Calculated properties

- Mn₅Ge₂ (Ibam): r2SCAN bulk modulus K 30 GPa
- La₉C₄₈O₈ (R-3m): r2SCAN+rVV10 bulk modulus K 109 GPa
- Pt5Cu3P2 (I4/mmm): r2SCAN bulk modulus K 189 GPa
- Rb2Cu2HfTe4 (P42/mcm): r2SCAN bulk modulus K 25 GPa
- ordered Ba₀.₅Ca₀.₅Be₂N₂ (P4/nbm): r2SCAN bulk modulus K 112 GPa
- AlRhF₆ (Imma): r2SCAN bulk modulus K 60 GPa
- langasite-type La₃Ga₅HfO₁₄: r2SCAN bulk modulus K 136 GPa
- TiRh₃Al₂ (Cmme): r2SCAN bulk modulus K 214 GPa
- GeS₂ (P-3m1): r2SCAN+rVV10 bulk modulus K 41 GPa [experiment: GeS2 (amorphous): bulk modulus = 13.5 GPa]
- Ba₃PdO₄ (Pmmm): r2SCAN bulk modulus K 90 GPa
- Ir₂(SeO₃)₃ (P6₃/m): r2SCAN bulk modulus K 65 GPa
- HfPd₂Hg (P4/nmm): r2SCAN+rVV10 bulk modulus K 131 GPa
- tetragonal LiInO₂: PBEsol bulk modulus K 101 GPa
- ordered In₀.₅Ga₀.₅As (I-42d): r2SCAN+rVV10 bulk modulus K 67 GPa
- Ni₇Cu₄Al (Pmmm): r2SCAN bulk modulus K 196 GPa
- ordered Hg₀.₅Cd₀.₂₅Zn₀.₂₅S (P2): r2SCAN bulk modulus K 63 GPa
- SrLa2O4 (P3m1): r2SCAN+rVV10 bulk modulus K 110 GPa
- SbTe5 (P2/m): r2SCAN+rVV10 bulk modulus K 44 GPa
- CuAu₂TaTe₄ (P-42m): r2SCAN+rVV10 bulk modulus K 35 GPa
- NaCl-type ScS: r2SCAN bulk modulus K 107 GPa
- ScGaHfSe₄ (P2₁/m): r2SCAN+rVV10 bulk modulus K 32 GPa
- InGaTe2 (R3m): r2SCAN bulk modulus K 17 GPa
- ordered AgInTe₁.₅S₀.₅ (C2): r2SCAN+rVV10 bulk modulus K 45 GPa
- CsPtCu₅P₂ (P4/mmm): PBEsol bulk modulus K 54 GPa
- KTi₅O₈ (Cm): r2SCAN bulk modulus K 105 GPa
- Mg₄NiRh₆As₆ (P4₂/mmc): r2SCAN bulk modulus K 146 GPa
- LiGaAlSbO₆ (Pna2₁): r2SCAN bulk modulus K 138 GPa
- Mg₃HfTi₅O₃N₆ (C2/m): r2SCAN bulk modulus K 237 GPa
- ThMgCu₄ (F-43m): r2SCAN bulk modulus K 108 GPa
- ordered Zr₂W₁.₅Mo₁.₅Si (P-6m2): r2SCAN bulk modulus K 195 GPa
- Hf₁₈Te₁₇ (P4mm): r2SCAN+D3 bulk modulus K 49 GPa
- Pt₂AgAu₃ (Amm2): r2SCAN bulk modulus K 174 GPa